compound & symmetry & case & functional & remark & result \\
\hline
tetragonal Zn2NiRh4Hf & P4/mmm & gallium at the zinc position (Ga_Zn) (14-fold site), 1 out of 8 & PBEsol & - & lattice parameter a 4.279 Å; unit-cell parameter c 6.019 Å; average distance from the dopant site to its 14 nearest neighbors 2.817 Å; relative change in volume per atom 0.082 % \\
Ti4Co7Si6 & Im-3m & neutral Si vacancy, 34-atom cell & HSE06 & - & N(E) within ~0.4 eV of EF 0.309 states/eV per atom \\
rhombohedral Sn4ZnCo2 & R-3m & - & MACE-MPA-0 (machine-learned potential) & - & atomic volume 19.5 A^3/atom \\
InSbS4 & P2/m & sheet, 1 layer & r²SCAN-L & - & E_vac − E_VBM 6.46 eV \\
Zn5SSe3Te & R3m & (11-20) surface, 4.0 Å film & PBEsol+D3(BJ) & - & electron affinity 3.02 eV \\
Ni3Pd3AgBi & Amm2 & - & r2SCAN & - & atomic volume 14.7 A^3/atom \\
SrPd2ZnAl & I-4m2 & (100) surface, 4.2 Å film & r²SCAN+D3(BJ)-ATM & - & N(E) within ~0.2 eV of EF 0.309 states/eV per atom \\
cubic GaNiFe2 & F-43m & neutral iron-on-gallium antisite defect (Fe_Ga), relative to the pure elements, supercell of 32 atoms & OFR2 & doubtful: it includes the strain energy of another functional's geometry & ΔEf 0.82 eV \\
monoclinic PtBa2As2 & C2/m & (010)-oriented surface, 8.5 Å thick layer & r2SCAN & - & N(E) within ~0.2 eV of EF 0.450 states/eV per atom \\
In4GeS3 & Pmmn & (100) surface, 8.3 Å film & HSE06 & doubtful: it includes the strain energy of another functional's geometry & specific surface energy 0.30 J m⁻² \\
In4AlP2Sb3 & Cm & (010) surface, 6.5 Å film & r2SCAN & - & E_vac − E_VBM 5.09 eV \\
4H-silicon carbide & P63mc & chlorine at the carbon position (Cl_C) (site 1 of 2), 1 out of 16 & WC & doubtful: it includes the strain energy of another functional's geometry & energy of substitution 4.24 eV \\
orthorhombic Y2Se2Te & Immm & iodine at the tellurium position (I_Te), 1 out of 7 & AM05 & doubtful: it includes the strain energy of another functional's geometry & energy of substitution 0.17 eV \\
Hf2ZrS3Se3 & P31m & sheet, 2 layers & optB86b-vdW & - & electron affinity 5.24 eV \\
monoclinic ordered Hf1.5Zr0.5Ni3 & Cm & - & PBEsol & - & atomic volume 14.7 A^3/atom \\
tetragonal RuCaBN & P4/nmm & phosphorus at the nitrogen position (P_N), 1 out of 8 & HSE03 & - & N(E) within ~0.4 eV of EF 0.281 states/eV per atom \\
Si2Te & - & neutral silicon vacancy (V_Si) (next to 2 Si and 2 Te) in a sheet, supercell of 24 atoms & HSE06 & - & theoretical E_LUMO − E_HOMO 0.000 eV \\
orthorhombic LaYO3 (lanthanum yttrium oxide) & Imma & - & DSH & - & theoretical largest energy gap near the Fermi level 6.195 eV; theoretical E_LUMO − E_HOMO 6.195 eV \\
orthorhombic Zr3SeS & Cmcm & - & PET-MAD-S 1.6 (machine-learned potential) & - & ΔHf -1.32 eV per atom \\
tetragonal InTl4Br5 & I4/m & (110)-oriented surface, 14.6 Å thick layer & r²SCAN+SOC & doubtful: it includes the strain energy of another functional's geometry & specific surface energy 0.12 J m⁻² \\
tetragonal TaB2 (tantalum diboride) & I41/amd & - & PBEsol & - & N(E) within ~0.2 eV of EF 0.298 states/eV per atom \\
monoclinic Sb6S4Te5 & C2/m & 2D form, 2-layer & LDA & - & electron affinity 4.80 eV \\
orthorhombic MoZrO4 & Cmmm & - & PBEsol+SOC & - & N(E) within ~0.2 eV of EF 0.342 states/eV per atom; largest local magnetic moment (spin contribution) 1.672 μB; magnitude of the largest atomic orbital magnetic moment 0.086 μB \\
orthorhombic NbZrHf2N4 & Pmm2 & tantalum at the niobium position (Ta_Nb), 1 out of 4 & OFR2 & - & N(E) within ~0.4 eV of EF 0.329 states/eV per atom \\